Calculated properties

crystal; case; method; remark; electron-impact ionization rate constant (Maxwellian EEDF, Te = 2 eV) [m³/s]; electron-impact ionization rate constant (Maxwellian EEDF, Te = 3 eV) [m³/s]; electron-impact ionization rate constant (Maxwellian EEDF, Te = 5 eV) [m³/s]; electron-impact ionization rate constant (Maxwellian EEDF, Te = 10 eV) [m³/s]
gaseous Ta(CH2SiMe3)Cl4; name: tetrachloro(trimethylsilylmethyl)tantalum; binary-encounter-Bethe (BEB) theory on G0W0 levels//ωB97X-D3(BJ); not checked against measurements; 6.4e-16; 6.2e-15; 4.5e-14; 2.4e-13
gaseous SiCl(OSiH3); name: chloro(siloxo)silicon; binary-encounter-Bethe (BEB) theory on G0W0 levels//ωB97X-D3(BJ); not checked against measurements; 2.8e-16; 2.5e-15; 1.7e-14; 8.9e-14
gaseous In(CH2SiMe3)Cl2; name: dichloro(trimethylsilylmethyl)indium; binary-encounter-Bethe (BEB) theory on G0W0 levels//ωB97X-D3(BJ); not checked against measurements; 5.4e-16; 5e-15; 3.5e-14; 1.9e-13
gaseous IrH2F; name: fluorodihydridoiridium; binary-encounter-Bethe (BEB) theory on G0W0 levels//ωB97X-D3(BJ); not checked against measurements; 2.8e-16; 2.2e-15; 1.3e-14; 6.4e-14
gaseous TiCl2(OMe)2; name: dichlorodimethoxotitanium; binary-encounter-Bethe (BEB) theory on G0W0 levels//ωB97X-D3(BJ); not checked against measurements; 3.5e-16; 3.3e-15; 2.4e-14; 1.3e-13
gaseous HNC; name: hydrogen isocyanide; binary-encounter-Bethe (BEB) theory on G0W0 levels//ωB97X-D3(BJ); not checked against measurements; 3.7e-17; 4.3e-16; 3.6e-15; 2.2e-14
gaseous GeMe3(NEtMe); name: (ethylmethylamino)trimethylgermane; binary-encounter-Bethe (BEB) theory on G0W0 levels//ωB97X-D3(BJ); not checked against measurements; 7.2e-16; 5.4e-15; 3.4e-14; 1.8e-13
gaseous Co(CO)2(NO); name: dicarbonyl(nitrosyl)cobalt; binary-encounter-Bethe (BEB) theory on G0W0 levels//ωB97X-D3(BJ); "not checked against measurements; spin-contaminated"; 4.2e-16; 2.7e-15; 1.5e-14; 7.8e-14